Calculated properties

Formula	System	Functional	Remark	Initial-state O 1s binding-energy shift (relative to its element's mean in the defect-free film) [eV]	Initial-state O 1s binding-energy shift (relative to the same atom without the defect) [eV]
amorphous InGaZnO4 (a-InGaZnO4)	O atom (bonded to 1 Ga and 2 Zn; 3.63 Å from the defect) at interstitial H (charge +1; as a hydroxyl; nearest metals Zn at 2.4 Å, Zn at 2.5 Å, Zn at 2.6 Å, In at 2.7 Å and Zn at 2.9 Å)	r2SCAN meta-GGA	not checked against measurements; a learned potential made the glass; includes a lasting rearrangement of the glass; without the cell's charged background, about 0.2 eV higher per unit of positive charge; with the core hole its sign may differ	-0.53	-0.04